Simulation summary

r2SCAN gives the (110) Sc4GeTe3 surface (space group Cmmm, No. 65) (top layer a half-occupied layer of Te, then 2 Sc) a γ_surf of 0.87 J/m².
r2SCAN predicts that the (201) cubic Sc2O3 surface (top layer O, then Sc, ScO2, 2 O and O) has a γ_surf of 2.05 J/m².
r2SCAN gives the (10-1) surface of M'-YTaO4 (space group P2/c) (ending in O over O and YTa) a γ_surf of 1.35 J/m².
r2SCAN gives the (100) surface of Pr(HF)(BF4)2F (space group P21/m) (ending in F (out of F3B) over F, B (out of FB), 2 F, F (out of FB), F2B (out of F3B) and Pr) a γ_surf of 0.40 J/m².
r2SCAN gives the (110) Ga2Zr surface (space group Cmmm, No. 65) (top layer a half-occupied layer of Ga, then Ga and Zr) a γ_surf of 1.59 J/m².
r2SCAN predicts that the (0001) InLaTeO6 surface (space group P-31c, No. 163) (top layer a half-occupied layer of La, then 3 O) has a γ_surf of 1.16 J/m².
r²SCAN+rVV10 gives the (111) UH8C14O6 surface (space group C2/m, No. 12) (top layer O, then H) a γ_surf of 0.36 J/m².
r²SCAN+U predicts that the (010) V6Fe4Ca3O24 surface (space group P-1, No. 2) (top layer O, then FeO2) has a γ_surf of 0.56 J/m².
r2SCAN predicts that the (100) Ba3Si4 surface (space group P42/mnm, No. 136) (top layer Si, then 3 Si, Ba and 4 Ba) has a γ_surf of 0.68 J/m².
r2SCAN predicts that the (001) CuHf2Si4 surface (space group Cmcm, No. 63) (top layer CuHf2Si4, then CuHf2Si4) has a γ_surf of 1.88 J/m².
r²SCAN+U gives the (100) MoNaRb2F6 surface (space group Fm-3m, No. 225) (top layer a half-occupied layer of Rb, then F) a γ_surf of 0.47 J/m².
r2SCAN gives the (110) RhCrTi2 surface (space group P4/mmm, No. 123) (top layer RhCrTi2, then RhCrTi2) a γ_surf of 2.25 J/m².
r2SCAN gives the (100) surface of Sc3AsTe (space group P21/m) (ending in Sc over Te) a γ_surf of 0.89 J/m².
r2SCAN predicts that the (110) InNaGe2O6 surface (space group C2/c, No. 15) (top layer O, then InO) has a γ_surf of 0.90 J/m².
r2SCAN gives the (100) Ir2Zr4N surface (space group Fd-3m, No. 227) (top layer a half-occupied layer of Zr, then Zr) a γ_surf of 2.17 J/m².
r2SCAN predicts that the (010) PtMg2Sr surface (space group Cmcm, No. 63) (top layer Sr, then 2 Mg) has a γ_surf of 0.60 J/m².